DFT results

## epsilon1-copper germanide, (1 0 0)-oriented surface, 8.3 Å film
PET-OMat-S (machine-learned potential) results
surface energy: 0.95 J m⁻²

## In₂PtSc [I4/mmm, #139], (1 0 0)-oriented surface, 6.7 Å film
DFT (r2SCAN) results
surface energy: 0.99 J m⁻²

## Ga₅Co₂La [Immm, #71], (0 1 0)-oriented surface, 10.2 Å film
PET-OMat-S (machine-learned potential) results
surface energy: 1.03 J m⁻²

## PtV₂ [I4/mmm, #139], (1 0 1)-oriented surface, 12.9 Å film
DFT-PBEsol results
surface energy: 2.69 J m⁻²